Computed values

an N vacancy complexed with F near the interface of coherently strained Al0.25Ga0.75N on GaN(0001) (1.0 Å into the Al0.25Ga0.75N from interface 1, the Ga face, (0001), of GaN against Al0.25Ga0.75N) was studied in HISS (remark: one site in one model; not checked against measurements), where its energy gain on capture of a free F atom (positive if bound) without change of the charge state +2 equals 6.48 eV, its energy gain on capture of a free F atom (positive if bound) without change of the charge state +1 equals 3.92 eV, its energy gain on capture of a free F atom (positive if bound) without change of the charge state 0 equals 4.56 eV, its binding energy relative to an isolated F atom (positive if bound) with the Fermi level at the valence band maximum of GaN equals 5.54 eV, its E_b vs. free F atom (E_F = E_v + E_g/2 in GaN, > 0 if bound) equals 5.33 eV and its F binding energy E_b (free-atom reference, positive if bound, E_F at the GaN CBM) equals 4.21 eV.
Al substituting for In, with F added, near the a-HfO2/a-In2O3 interface (3.0 Å into the amorphous In2O3 from interface 1) was studied in r2SCAN (remark: one site in one model; not checked against measurements), where its energy gain on capture of a free F atom (positive if bound) without change of the charge state +1 equals 3.99 eV, its energy gain on capture of a free F atom (positive if bound) without change of the charge state 0 equals 3.45 eV and its E_b(F) at E_F = E_V of a-In2O3 (vs. free F atom, E_b > 0 means bound) equals 2.85 eV.
a P-site vacancy with F added, near the interface of Al2O3 on InP(001) terminated by In (2.0 Å into the InP from interface 1, the upper cation-terminated (001) face of InP against Al2O3) was studied in HSE06 (remark: one site in one model; includes a wider rearrangement of the stack; not checked against measurements), where its energy gain on capture of a free F atom (positive if bound) without change of the charge state -1 equals 4.60 eV and its binding energy relative to an isolated F atom (positive if bound) with the Fermi level at the valence band maximum of InP equals 4.92 eV.
Within HISS, an O vacancy with added F near the interface of Al-doped HfO2/SiO2 on Si(001) (0.5 Å into the amorphous SiO2 from interface 2, the first interface of SiO2 with HfO2) (remark: one site in one model; the passivant doesn't stay bonded at the defect; not checked against measurements) is found to have a binding energy E_b with respect to a free F atom (E_F at Si mid-gap, E_b > 0 if bound) of 5.20 eV and a binding energy relative to an isolated F atom with the Fermi level at the Si conduction band minimum (positive = bound) of 5.90 eV.
Within HISS, the oxygen vacancy with added fluorine near the interface between Al2O3 and (001) germanium (0.4 Å into the amorphous Al2O3 from interface 1, the upper (001) face of Ge against Al2O3) (remark: one site in one model; includes a wider rearrangement of the stack; its depth differs with its charge; not checked against measurements) is found to have a binding energy relative to an isolated F atom with the Fermi level at the Ge conduction band minimum (positive = bound) of 4.31 eV.
Within HISS, oxygen-vacancy–fluorine complex near the interface of an amorphous Al2O3 film on amorphous SiO2 (5.2 Å into the amorphous Al2O3 from interface 1) (remark: one site in one model; not checked against measurements) is found to have an energy gain on capture of a free F atom (positive if bound) without change of the charge state 0 of 5.91 eV, an energy gain on capture of a free F atom (positive if bound) without change of the charge state -1 of 6.75 eV and a binding energy with respect to atomic F (positive = exothermic binding) at E_F = E_C of amorphous Al2O3 of 5.83 eV.
Within HISS, a •N≡Si2Ga dangling bond with an added F, near the interface of Si3N4 on polar-face GaN (1.3 Å into the amorphous Si3N4 from interface 1, the Ga face, (0001), of GaN against Si3N4) (remark: one site in one model; the carrier is trapped on other atoms nearby; the site was built around H, so may be tight; a lower structure may be missing; the passivant also bonds to other atoms; not checked against measurements) is found to have an energy gain on capture of a free F atom (positive if bound) without change of the charge state 0 of 1.74 eV.
an O vacancy with added F near the interface of amorphous La2O3 on amorphous SiO2 (2.4 Å into the amorphous La2O3 from interface 1) was studied in HISS (remark: one site in one model; a broken-symmetry spin state; includes a wider rearrangement of the stack; not checked against measurements), where its binding energy with respect to atomic F (positive = exothermic binding) at E_F = E_C of amorphous La2O3 equals 6.73 eV.
an interfacial As dangling bond backed by two Ga and one Al, with F added, in Al2O3 on As-terminated GaAs(001) (1.0 Å into the GaAs from interface 2, the lower As-terminated (001) face of GaAs against Al2O3) was studied in r2SCAN (remark: one site in one model; the site was built around H, so may be tight; a lower structure may be missing; the passivant doesn't stay bonded at the defect; includes a wider rearrangement of the stack; the defect moves or rebonds away from this site; not checked against measurements), where its energy gain on capture of a free F atom (positive if bound) without change of the charge state -1 equals 5.24 eV, its binding energy relative to an isolated F atom (positive if bound) with the Fermi level at the valence band maximum of GaAs equals 3.66 eV and its E_b vs. free F atom (E_F = E_v + E_g/2 in GaAs, > 0 if bound) equals 4.52 eV.
an O vacancy with added F near the interface of SiO2 on the polar faces of 4H-SiC (model 3) (0.8 Å into the amorphous SiO2 from interface 1, the Si face, (0001), of 4H-SiC against SiO2) was studied in HISS (remark: one site in one model; the carrier is trapped on other atoms nearby; the passivant doesn't stay bonded at the defect; not checked against measurements), where its energy gain on capture of a free F atom (positive if bound) without change of the charge state -1 equals 5.77 eV.
the Si dangling bond backed by N_2O, with added F, in the interface region of Si2N2O on a Si(001) substrate (3.5 Å into the amorphous Si2N2O from interface 1) was studied in HISS (remark: one site in one model; the site was built around H, so may be tight; a lower structure may be missing; not checked against measurements), where its energy gain on capture of a free F atom (positive if bound) without change of the charge state 0 equals 6.75 eV, its F detachment energy to a free atom (electron chemical potential at the Si valence band top, positive if bound) equals 6.75 eV, its binding energy E_b with respect to a free F atom (E_F at Si mid-gap, E_b > 0 if bound) equals 6.75 eV and its binding energy relative to an isolated F atom with the Fermi level at the Si conduction band minimum (positive = bound) equals 6.75 eV.
an O vacancy with added F near the interface of orthorhombic Hf0.5Zr0.5O2(100) on amorphous SiO2 (1.9 Å into the amorphous SiO2 from interface 1) was studied in r2SCAN (remark: one site in one model; the defect moves or rebonds away from this site; a nearby site is lower; a lower state of another sort isn't counted; not checked against measurements), where its binding energy (positive if bound) relative to a free F atom (Fermi level at the VBM of orthorhombic Hf0.5Zr0.5O2) equals 4.13 eV.
Within r2SCAN, an O vacancy with added F near the interface of SiO2 on relaxed Si0.5Ge0.5(001) (0.0 Å into the amorphous SiO2 from interface 1) (remark: one site in one model; its depth differs with its charge; not checked against measurements) is found to have an energy gain on capture of a free F atom (positive if bound) without change of the charge state 0 of 3.92 eV, an energy gain on capture of a free F atom (positive if bound) without change of the charge state -1 of 6.71 eV, an E_b vs. free F atom (E_F = E_v + E_g/2 in Si0.5Ge0.5, > 0 if bound) of 3.92 eV and a F binding energy E_b (free-atom reference, positive if bound, E_F at the Si0.5Ge0.5 CBM) of 4.21 eV.
Within HISS, an O vacancy with added F near the interface of amorphous La2O3 on amorphous HfO2 (0.5 Å into the amorphous HfO2 from interface 1) (remark: one site in one model; a lower structure may be missing; not checked against measurements) is found to have an E_b(F) at E_F = E_V of a-La2O3 (vs. free F atom, E_b > 0 means bound) of 2.92 eV and a dissociation energy for release of a free F atom, E_F at midgap of a-La2O3 of 5.60 eV.
the oxygen vacancy with added fluorine near the interface between HfO2 and (001) silicon (2.7 Å into the amorphous HfO2 from interface 1, the upper (001) face of Si against HfO2) was studied in r2SCAN (remark: one site in one model; a nearby site is lower; a lower state of another sort isn't counted; a lower structure may be missing; not checked against measurements), where its F detachment energy to a free atom (electron chemical potential at the Si valence band top, positive if bound) equals 5.74 eV, its binding energy E_b with respect to a free F atom (E_F at Si mid-gap, E_b > 0 if bound) equals 6.12 eV and its binding energy relative to an isolated F atom with the Fermi level at the Si conduction band minimum (positive = bound) equals 6.50 eV.
Within HISS, an N vacancy with added F near the interface of SiO2 on the polar faces of GaN (1.3 Å into the GaN from interface 1, the Ga face, (0001), of GaN against SiO2) (remark: one site in one model; the defect moves or rebonds away from this site; includes a wider rearrangement of the stack; its rebonding leaves an atom further out short of a bond; not checked against measurements) is found to have an energy gain on capture of a free F atom (positive if bound) without change of the charge state +2 of 4.54 eV.